Computed values

compound	space group	functional	result
Cr2Pt5Al	Pbam	DFT (r2SCAN)	bulk resistivity times mean free path along the axis where the product is largest 22.5 ×10⁻¹⁶ Ω m²; spin polarisation of the current 20 %
Y3Ni2PdAl3	P-62m	DFT (r2SCAN)	bulk resistivity times mean free path along the axis where the product is largest 17.9 ×10⁻¹⁶ Ω m²
orthorhombic ZnInSb	Pnma	r²SCAN+rVV10	bulk resistivity times mean free path along the axis where the product is largest 217 ×10⁻¹⁶ Ω m²
tetragonal LaRhCuGaSn	P4/nmm	DFT (r2SCAN)	bulk resistivity times mean free path along the axis where the product is largest 34.2 ×10⁻¹⁶ Ω m²
tetragonal Nb3S	I-42m	DFT (r2SCAN)	bulk resistivity times mean free path along the axis where the product is largest 34.5 ×10⁻¹⁶ Ω m²
rhombohedral YHfPd2	R-3m	DFT (r2SCAN)	bulk resistivity times mean free path along the axis where the product is largest 19.1 ×10⁻¹⁶ Ω m²
Mn2CoB2	P4/mbm	DFT (r2SCAN)	bulk resistivity times mean free path along the axis where the product is largest 17.9 ×10⁻¹⁶ Ω m²; spin polarisation of the current 49 %
hexagonal Zr6GaBi2	P-62m	DFT (r2SCAN)	bulk resistivity times mean free path along the axis where the product is largest 81.1 ×10⁻¹⁶ Ω m²
tetragonal BaNiAgP	P4/nmm	DFT (r2SCAN)	bulk resistivity times mean free path along the axis where the product is largest 67.0 ×10⁻¹⁶ Ω m²
monoclinic La3Zn4Si2	C2/m	DFT (r2SCAN)	bulk resistivity times mean free path along the axis where the product is largest 40.4 ×10⁻¹⁶ Ω m²
orthorhombic Ca2AgSi3	Fddd	DFT (r2SCAN)	bulk resistivity times mean free path along the axis where the product is largest 102 ×10⁻¹⁶ Ω m²
Sc2Co3Pt	P63/mmc	DFT (r2SCAN)	bulk resistivity times mean free path along the axis where the product is largest 20.5 ×10⁻¹⁶ Ω m²; spin polarisation of the current 18 %
CrNi7	P-6m2	DFT (r2SCAN)	bulk resistivity times mean free path along the axis where the product is largest 8.92 ×10⁻¹⁶ Ω m²; spin polarisation of the current -2 %
hexagonal Hf3Ni2CuZn3	P-62m	DFT (r2SCAN)	bulk resistivity times mean free path along the axis where the product is largest 26.3 ×10⁻¹⁶ Ω m²
SrAg2Al	R-3m	DFT (r2SCAN)	bulk resistivity times mean free path along the axis where the product is largest 34.2 ×10⁻¹⁶ Ω m²
TaNbC	P3m1	DFT (r2SCAN)	bulk resistivity times mean free path along the axis where the product is largest 25.8 ×10⁻¹⁶ Ω m²